Simulation summary

LDA run on trigonal FeCoPt (P3m1, no. 156) finished: calculated band gap = 0.00 eV
PET-OMat-S (machine-learned potential) run on PbHf3Se8 (Cmmm) finished: formation energy per atom = -0.88 eV/atom